* Si0.5Ge0.5(100), with OH on each dimer's Si and H on its Ge, on alternate sides of the row, surface O atom (bonded to H, and to Si of the adsorbate; donating an H bond to O; 0.3 Å above the adsorbate-free surface's top heavy atom) beside reacted SiHCl3 (split into Cl3HOSi (with OH from the slab, with no bond to the surface) and H (on Si)), coverage 0.82 per nm²: r2SCAN+rVV10 (remark: one random arrangement of the alloy; other products may be lower) bond distance R(O–H) 0.99 Å, O–Si bond length to the adsorbate 1.60 Å, hydrogen-bond distance from the donated H to the O acceptor 1.70 Å
* α-cristobalite SiO2(101) with 4.9 single silanols per nm², surface O atom (bonded to H and Si, and to Sr of the adsorbate; 0.1 Å above the adsorbate-free surface's top heavy atom) beside intact adsorbed Sr(C5Me5)2, coverage 0.61 per nm²: r2SCAN+rVV10 (remark: at best metastable, as a reacted form is lower) bond distance R(O–H) 0.97 Å, bond distance R(O–Si) 1.64 Å, O–Sr bond length to the adsorbate 2.97 Å
* bare (110)-oriented surface of rutile-structured SnO2, surface O atom (bonded to H and 2 Sn; level with the adsorbate-free surface's top heavy atom) beside reacted hexafluoroacetylacetone (enol) (split into C5HF6O2 (on Sn) and H (on O)), at a coverage of 0.78/nm²: r2SCAN+rVV10 (remark: other products may be lower) bond distance R(O–H) 0.97 Å, bond distance R(O–Sn) 2.12 Å
* amorphous InGaZnO4 bearing 6.9 OH groups per square nanometer, O atom (in C2H7GaNO; bonded to H and Ga; accepting an H bond from O) of the adsorbed product of the step O-Ga(NMe2)2* + H2O → O-Ga(NMe2)(OH)* + HNMe2 (earlier: Ga(NMe2)3 monomer binds at O-H and loses NMe2 as HNMe2), at a coverage of 0.86/nm²: r2SCAN+rVV10 (remark: one small patch, and a learned potential made the glass; the surface is metastable, as it has a lower form; the product may have lower forms) bond distance R(O–H) 0.96 Å, bond distance R(O–Ga) 1.82 Å, H-to-acceptor distance in the hydrogen bond received from oxygen 1.84 Å, vertical position with respect to the top non-H surface atom prior to adsorption 0.1 Å
* hydroxylated wurtzite ZnO(0001), with 5.6 bridging OH per nm², surface O atom (bonded to H and Zn, and to Si of the adsorbate; donating an H bond to O; 0.7 Å above the adsorbate-free surface's top heavy atom) beside intact adsorbed SiH2Cl2, coverage 0.92 per nm²: r2SCAN+rVV10 (remark: the slab has an unscreened polarization field; at best metastable, as a reacted form is lower; a bond of the surface opens) bond distance R(O–H) 1.01 Å, bond distance R(O–Zn) 2.01 Å, O–Si bond length to the adsorbate 1.72 Å, hydrogen-bond distance from the donated H to the O acceptor 1.57 Å
* monoclinic ZrO2(-111) hydroxylated to 4.5 bridged OH groups/nm², surface O atom (bonded to H and Zr; accepting an H bond from O; 0.3 Å above the adsorbate-free surface's top heavy atom) beside intact adsorbed CO2, at a coverage of 0.75/nm²: r2SCAN+rVV10 (remark: a bond of the surface opens) bond distance R(O–H) 0.96 Å, bond distance R(O–Zr) 2.02 Å, H-to-acceptor distance in the hydrogen bond received from oxygen 1.97 Å
* a-Si3N4 with 4.3 NH2/nm² and 4.3 NH/nm², O atom (in a molecule with no bond to the surface; bonded to H and C; accepting an H bond from N, donating an H bond to N) of intact adsorbed MeOH, at a coverage of 0.86/nm²: r2SCAN+rVV10 (remark: one small patch, and a learned potential made the glass; the surface is metastable, as it has a lower form) bond distance R(O–H) 0.98 Å, bond distance R(O–C) 1.42 Å, H-to-acceptor distance in the hydrogen bond received from nitrogen 2.20 Å, hydrogen-bond distance from the donated H to the N acceptor 1.95 Å, vertical position with respect to the top non-H surface atom prior to adsorption -0.2 Å
* amorphous HfO2 with 6.7 OH per nm², surface O atom (bonded to H and Hf, and to Ti of the adsorbate; level with the adsorbate-free surface's top heavy atom; one of 2 alike) beside intact adsorbed TiI4, coverage 0.84 per nm²: r2SCAN+rVV10 (remark: one small patch, and a learned potential made the glass) bond distance R(O–H) 0.97 Å, bond distance R(O–Hf) 2.17 Å, O–Ti bond length to the adsorbate 2.03 Å
* Si(100)-(2×1) with two F atoms per dimer, one at each end, O atom (in CH2O2; bonded to H and C) of reacted HCOOH (inserted into a surface Si-Si bond), at a coverage of 0.85/nm²: r2SCAN+rVV10 (remark: other products may be lower) bond distance R(O–H) 0.97 Å, bond distance R(O–C) 1.41 Å, vertical position with respect to the top non-H surface atom prior to adsorption 0.2 Å
* pristine silver (111) substrate, O atom (in OH; bonded to H, and to 3 Ag of the surface) of the adsorbed product of the step H2O → OH* + H* (H2O dissociates at a bond to H), at a coverage of 0.87/nm²: r2SCAN+rVV10 (remark: the product may have lower forms) bond distance R(O–H) 0.96 Å, shortest O–Ag bond length to the surface 2.26 Å, d_max(O–Ag_surf) 2.27 Å, vertical position with respect to the top non-H surface atom prior to adsorption 1.4 Å